At the HISS level, a vacancy of Si next to interstitial H in α-quartz SiO2 [P3221] (net spin 2 μB at charge +1 and 1 μB at charge 0) (remark: one vibration describes it poorly; such values missed their lab check) shows a HR factor, q = +1, starting at the q = 0 geometry of 49, a 1D effective phonon energy ħΩ, charge +1, +1/0 CCD of 54 meV, a HR factor, q = 0, starting at the q = +1 geometry of 67, a 1D effective phonon energy ħΩ, charge 0, +1/0 CCD of 62 meV and a PL FWHM (0 K, electron capture, initial charge +1) of 0.52 eV.
According to PBEsol on HSE06 geometries, Co on Y's site in cubic Y2O3 [Ia-3] (charge -2, spin 1, on the Y site with 6 O at a mean 2.28 Å, about C1 symmetry, nucleus: Co with 3 O at 2.01 to 2.09 Å, part of the defect and with the most spin) has a net unpaired spin inside the atomic Voronoi polyhedron of 1.972 electrons.
At the DFT-HSE06 level, Mg on Hf's site next to Ti on Hf's site in monoclinic HfO2 [P21/c] (net spin 0 μB at charge 0 and 1 μB at charge -1, in a metastable form at charge -1) (remark: one charge is never the lowest (negative U); such values missed their lab check) shows a Franck–Condon energy E_FC in final charge state 0, from the ground-state geometry of initial charge state -1 of 1.10 eV, a HR factor, q = 0, starting at the q = -1 geometry of 19, a 1D effective phonon energy ħΩ, charge 0, 0/-1 CCD of 51 meV, a Franck–Condon energy E_FC in final charge state -1, from the ground-state geometry of initial charge state 0 of 1.13 eV, a HR factor, q = -1, starting at the q = 0 geometry of 20 and a 1D effective phonon energy ħΩ, charge -1, 0/-1 CCD of 49 meV.
At the HSE06-D3(BJ)//r2SCAN+rVV10 with a ωB97M-V cluster correction level, the etch step F(g) → F (on the site's own Ge), with the surface's Si-Si and Ge-F parted, and Si-F formed (the first reaction of F• near the Ge-Si back bond of (*Si)GeF3; once the site has reacted with 2 F2; Ge in place of the reacting Si atom) on Si(100)-(2×1), with one F on each dimer atom (1.18 nm² cell) (remark: not checked against measurements) shows a reaction energy from the separated reactants to the product of -3.45 eV.
At the r2SCAN ΔSCF level, the C_Si-F_C complex in 4H-SiC [P63mc, #186] (4H polytype, charge -3, on the Si site with 4 C at 1.89 to 1.90 Å, atom: F with 1 C at 1.42 Å, part of the defect) (remark: such values missed their lab check, which had only other elements) shows a F 1s XPS chemical shift vs. F on the C site (q = +1) of -4.23 eV, a F 1s initial-state CLS vs. F_C (q = +1) of -4.08 eV and a final-state contribution to the F 1s core-level shift relative to F on the C site in charge state +1 of -0.15 eV.
At the DFT-r2SCAN level, the La_Hf-N_O complex in ordered Hf0.5Zr0.5O2 [Pc, #7] (polar orthorhombic phase, alternating Hf/Zr (001) layers, charge state 0, O site coordinated by 2 Hf (2.12–2.24 Å) and 2 Zr (2.15–2.26 Å)) shows a q_Bader(Zr) for one atom 2.9 Å from the defect center of 2.63 e, a q_Bader(O) for one atom 3.0 Å from the defect center of -1.35 e, a ⟨q_Bader⟩ over 2 O atoms at 3.1 Å from the defect centre of -1.31 e, a q_Bader(O) for one atom 3.2 Å from the defect center of -1.34 e, a q_Bader(O) for one atom 3.3 Å from the defect center of -1.33 e and a q_Bader(O) for one atom 3.6 Å from the defect center of -1.31 e.
According to harmonic transition-state theory on r2SCAN+rVV10//rev-vdW-DF2, the decomposition of adsorbed SiH3N(CH3)2 to adsorbed SiH2N(CH3)2 and adsorbed H on silicon-terminated C54 TiSi2(111) with 8.8 preadsorbed bromine atoms per square nanometer (in-plane cell area 1.36 nm²) (remark: the same calculation in rev-vdW-DF2 missed its lab check on clean surfaces' barriers; the surface itself rearranges; an adsorbed state may be short-lived; it may split as it lands; the layer has a lower arrangement that the search missed; the search may have missed a lower arrangement of the layer; may include a further rebuilding of the surface; the layer is metastable; may be too fast, as any rise to the separated fragments isn't counted) has a log10 of the forward rate constant in s⁻¹ at 200 °C of -4.4, a log10 of the forward rate constant in s⁻¹ at 300 °C of -1.6 and a log10 of the forward rate constant in s⁻¹ at 400 °C of 0.4.
At the HSE06 ΔSCF on r2SCAN+rVV10 geometries level, a Ru atom (bonded to 10 C, and to Al of the surface) of intact adsorbed RuCp2 on bare amorphous Al2O3 substrate (adsorption density 0.90 nm⁻²) (remark: not checked against measurements; one small patch, and a learned potential made the glass; a bond of the surface opens; less sure for a transition metal in a compound) shows a core-level Ru 3d5/2 binding-energy shift (relative to Ru bonded to 10 C in gaseous RuCp2) of 2.26 eV.
At the DFT-HSE06 level, the Au_Cd defect in cubic CdTe (net magnetization 1 μB (q = 0), 0 μB (q = -1)) (remark: from an extrapolated curve; such barriers missed their lab check, and real ones can be far lower) shows an E_b,p (classical, CC diagram, q = -1 before capture) of 0.12 eV.
At the r2SCAN+rVV10 level, a surface Ir atom (bonded to 9 Ir, and to Co of the adsorbate; level with the adsorbate-free surface's top heavy atom) beside reacted Co(CO)3(NO) (split into C2CoNO3 (on Ir) and CO (on Ir)) on Ir(111) (clean surface) (adsorption density 0.98 nm⁻²) (remark: other products may be lower) shows a minimum Ir–Ir bond length of 2.66 angstrom, an upper end of the Ir–Ir bond-length range of 2.79 angstrom and an iridium–cobalt bond distance to the adsorbate of 2.46 angstrom.
At the DFT-HSE06 level, an As vacancy near the interface of pseudomorphic Al0.25Ga0.75As on GaAs(001) (2.1 Å into the Al0.25Ga0.75As from interface 1, at a site bonded to 1 Al + 3 Ga) (remark: one site in one model; a metastable level; not converged with the cell's size; this method missed its lab check) shows an energy of the -1/-2 transition level relative to the valence-band edge of Al0.25Ga0.75As of 1.28 eV, an E_c − E(-1/-2), Al0.25Ga0.75As of 0.29 eV, an energy of the -2/-3 transition level relative to the valence-band edge of GaAs of 1.08 eV, an E_c − E(-2/-3), GaAs of 0.17 eV, an energy of the -2/-3 transition level relative to the valence-band edge of Al0.25Ga0.75As of 1.21 eV and an E_c − E(-2/-3), Al0.25Ga0.75As of 0.36 eV.
At the HISS level, the B_i defect in cubic diamond (C) (net magnetization 1 μB (q = 0), 0 μB (q = -1)) (remark: the same atoms are lower as another defect; may be a broken-symmetry spin state; it has rearranged away from the named sites; such values missed their lab check) shows an E_em for electron capture at q = 0 (vertical, if radiative) of 2.14 eV, a Franck-Condon photoionization energy for electron release from charge -1 of 3.10 eV, a vertical transition energy for radiative hole capture, initial charge state -1 of 2.92 eV and an optical ionization energy (vertical) for hole detrapping from charge 0 of 3.88 eV.
At the transition-state theory with Eckart tunneling on PW6B95-D3(BJ)//ωB97X-D3(BJ) level, the gas-phase reaction Ru(C2H5)Cp(CO)2 + cyclo[OSiH2OSiH2OSiH2OSiH2] → Ru(OSiH2OSiH2OSiH2OSiH2CH2CH3)Cp(CO)2 (second reactant: a molecular model of a siloxane ring of four Si; surface modeled: silica) (remark: not checked against measurements) shows a log10 k_HPL at 100 °C (k in cm³/molecule/s) of -47.5, a log10 k_HPL at 200 °C (k in cm³/molecule/s) of -41.1, a log10 k_HPL at 300 °C (k in cm³/molecule/s) of -36.8 and a log10 k_HPL at 400 °C (k in cm³/molecule/s) of -33.8.
According to PBE0-D3(BJ)//ωB97X-D3(BJ), the gas-phase protolysis SiHCl2NH2 + NH3 → SiCl2(NH2)2 + H2 has an enthalpy of reaction at 298 K of -64.2 kJ/mol.
At the PBE0-D4//rev-vdW-DF2 level, solid Co(phen)(acac)2 (molecular crystal, space group Pbcn, 4 formula units per primitive cell) (remark: the same calculation in rev-vdW-DF2 missed its lab check on differences between like compounds) shows an electronic energy change on sublimation (no vibrational terms) of 176.9 kJ/mol, a sublimation enthalpy at 298 K from the static energy with a −2RT correction of 171.9 kJ/mol and a dispersion component (D4) of the static energy of sublimation of 167.5 kJ/mol.
At the r2SCAN+rVV10 level, Cd (single atom) / free-standing pristine 1L GaS (at its adsorption site) shows a net Bader charge of Cd of 0.04 e, a Hirshfeld spin moment of Cd of 0.00 μB, a total magnetisation of 0.0 μB and a r_min(Cd–S) of 3.74 angstrom.
At the transition-state theory with Eckart tunneling on ωB97M-V//ωB97X-D3(BJ) level, the gas-phase reaction MoCl2I2 + HI → MoClI3 + HCl (remark: this method missed its lab check on rates; part of the path wasn't followed, so the barrier may be higher) shows a log10 k_HPL at 100 °C (k in cm³/molecule/s) of -20.5, a log10 k_HPL at 200 °C (k in cm³/molecule/s) of -19.0, a log10 k_HPL at 300 °C (k in cm³/molecule/s) of -18.0 and a log10 k_HPL at 400 °C (k in cm³/molecule/s) of -17.3.
At the ωB97M-V/SMD//B3LYP-D4 with no outer waters level, the aqueous conversion of [Ce(HPO4)(H2PO4)(H2O)4] (distorted pentagonal bipyramidal, doublet, ligand bound by 3 phosphoryl O, protonated at phosphoryl O ×3) to [Ce(HPO4)(H2PO4)(H2O)6] (dodecahedral, doublet, ligand bound by 2 phosphoryl O, protonated at phosphoryl O ×3) (balanced by liquid water; ligand, in any protonation state: phosphate) (remark: not checked against measurements) shows a ΔG° at 25 °C of 17.1 kJ/mol.
According to LAK ΔSCF on r2SCAN geometries, an In atom (neighbours O at 2.08, 2.10, 2.17 and 2.27 Å; H at 1.81 Å; nearest metal Zn at 3.22 Å; 1.81 Å from the defect) at an O vacancy holding two H (charge +2; as one H on metal and a hydroxyl; the missing O was bonded to 1 In and 3 Zn; nearest metals In at 1.9 Å, Zn at 2.2 Å, Zn at 2.2 Å, Zn at 2.3 Å and In at 3.3 Å) in a-InZnO (In:Zn = 1:3) (remark: not checked against measurements; a learned potential made the glass; without the cell's charged background, about 0.2 eV higher per unit of positive charge) has an In 3d chemical shift in binding energy, referenced to the average of all In sites in the defect-free film of 0.32 eV.
At the ωB97M-V//ωB97X-D3(BJ) level, the gas-phase dissociation MgCpCl⁻ → MgCl⁻ + Cp (remark: not checked against measurements) shows a dissociation energy at 0 K of 2.22 eV.
According to DFT-HSE06, an O vacancy with one H 2.2 Å away (charge 0; as H on metal; the missing O was bonded to 4 Zn; the metals nearest to the vacant site are Zn at 1.5 Å, Zn at 2.3 Å, Zn at 2.9 Å, Zn at 3.1 Å and Zn at 3.2 Å) in a-In–Ga–Zn–O with cation ratio In:Ga:Zn = 1:1:4 (remark: not checked against measurements; a learned potential made the glass; it may ionize in a larger cell) has a relative energy E_rel (zero at the mean of the two neighboring charge states, positive for a never-stable form) of 0.71 eV.
According to DFT-r2SCAN, a Ga atom (bonded to 4 O; 2.93 Å from the defect) at an O vacancy (charge 0; the missing O was bonded to 2 Ga and 1 Zn; nearest metals Ga at 1.7 Å, Zn at 1.9 Å, Ga at 2.9 Å, Ga at 3.0 Å and Ga at 3.6 Å) in a-GaZnO (Ga:Zn = 1:1) (remark: not checked against measurements; a learned potential made the glass; includes a lasting rearrangement of the glass; with the core hole its sign may differ) has a Ga 1s binding energy shift in the initial-state approximation, relative to the Ga mean in the pristine film of 0.49 eV and an initial-state Ga 1s core-level binding energy shift relative to the same atom in the defect-free structure of 0.07 eV.
According to HSE06 ΔSCF, an O atom (bonded to 3 Zr at 2.07 to 2.19 Å; 1.6 Å from the defect's centre; 2.6 Å into the amorphous ZrO2 from the interface) at an O vacancy (charge +2; 4.1 Å into the amorphous ZrO2 from the interface) in a stack of amorphous ZrO2 on amorphous Al2O3 (remark: atoms' shifts narrowly missed their lab check; one small model of the interface; includes a wider rearrangement of the stack) has an O 1s binding energy shift with respect to the same atom without the defect of 0.37 eV.
At the RPBE//r2SCAN+rVV10 level, the reaction ZrCl4 → ZrCl3* + Cl* (dissociative adsorption) on bare β-Si3N4(0001) (in-plane supercell area of 1.50 nm²) (remark: r2SCAN+rVV10 missed its lab check on barriers; a higher saddle may lie on the way; other bonds change too) shows an E_a (from the adsorbed state) of 2.05 eV, a ΔE_TS (vs. separated reactants) of -1.39 eV and a reverse activation energy of 2.19 eV.
At the r2SCAN+rVV10 level, the reaction Zn* + 2 F* + Hdmae(g) → Zn vacancy + ZnF(dmae)(g) + HF(g) (dmae = 2-dimethylaminoethoxide) at a top Zn atom (originally bonded to 5 F) on (110) ZnF2 surface (surface area of 1.65 nm² per cell) (remark: this method missed its lab check on which materials etch) shows a ΔE_overall per atom removed of 3.67 eV.
According to RPBE ΔSCF on r2SCAN+rVV10 geometries, a Si atom (bonded to 2 H and 2 N) of intact adsorbed SiH2(NHtBu)2 on Ru(0001) (clean surface) (adsorption density 0.63 nm⁻²) (remark: not checked against measurements; at best metastable, as a reacted form is lower) has a core-level Si 2p3/2 binding-energy shift (relative to Si bonded to 2 H and 2 N in gaseous SiH2(NHtBu)2, after adding the adsorbate-free surface's work function) of -0.37 eV.
At the DFT (LDA) level, Pca2₁ HfO2 with 12.5% Gd on cation sites, compensated by vacancies on 3.12% of O sites (ε_xx = ε_yy = +2% referred to the polar phase's (111) plane, this phase's own lowest-energy orientation, one SQS realization, Hf28Gd4O62) (remark: not checked against measurements) shows a smallest of the three pseudocubic lattice parameters of 5.068 angstrom, a pseudocubic lattice parameter b_pc, with a_pc ≤ b_pc ≤ c_pc of 5.097 angstrom and a longest pseudocubic lattice constant of 5.223 angstrom.
According to G0W0@ωB97X-D3(BJ)//ωB97X-D3(BJ), gaseous SiH3(Me-amd) (name: (N,N'-dimethylacetamidinato)silane) has a binding energy of occupied level 1, counted from the highest, with levels of like energy grouped of 8.5 eV, a binding energy of occupied level 2, counted from the highest, with levels of like energy grouped of 9.4 eV, a binding energy of occupied level 3, counted from the highest, with levels of like energy grouped of 11.3 eV, a binding energy of occupied level 4, counted from the highest, with levels of like energy grouped of 11.8 eV, a binding energy of occupied level 5, counted from the highest, with levels of like energy grouped of 12.7 eV and a binding energy of occupied level 6, counted from the highest, with levels of like energy grouped of 12.7 eV.
According to DFT (LDA), an antiparallel bilayer of H-WTe2 on PtS2 midway between AbC AcA and AbC BaB stacking (bottom-up stacking notation, uppercase anions, strained into a commensurate 1×1 cell) (remark: not checked against measurements) has an energy relative to AbC AcA stacking of 49.90 meV per unit cell, a d_int (distance between the layers' facing atomic planes) of 3.133 angstrom and an electrostatic potential of the top vacuum region relative to the bottom one of 361.8 mV.
At the RPBE-D3//r2SCAN+rVV10 level, HBr on GaN(10-10) where each outermost Ga holds one NH2 and each outermost N holds one H (molecular adsorption, coverage 1.01 nm⁻²) (remark: not checked against measurements; at best metastable, as a reacted form is lower in r2SCAN+rVV10) shows an E_ad (negative values indicate attraction to the surface) of -0.27 eV.
According to HSE06-D3(BJ) on r2SCAN+rVV10 geometries, monolayer boron phosphide on a polar monolayer of CuInP2Se6 (2×2 on 1×1 cells, the polar layer strained to fit, the polar layer's dipole away from boron phosphide, which lies on its side without the Cu) (remark: not checked against measurements) has a change in electrostatic potential from the vacuum below to the vacuum above of -0.272 V.
According to DFT-r2SCAN, Pt on In's site in zinc-blende InP [F-43m] (net spin 3 μB at charge 0 and 2 μB at charge -1) (remark: the spin is unsure; such values missed their lab check) has a Franck–Condon energy E_FC in final charge state 0, from the ground-state geometry of initial charge state -1 of 0.17 eV, a HR factor, q = 0, starting at the q = -1 geometry of 13, a 1D effective phonon energy ħΩ, charge 0, 0/-1 CCD of 11 meV, a Franck–Condon energy E_FC in final charge state -1, from the ground-state geometry of initial charge state 0 of 0.16 eV, a HR factor, q = -1, starting at the q = 0 geometry of 13 and a 1D effective phonon energy ħΩ, charge -1, 0/-1 CCD of 11 meV.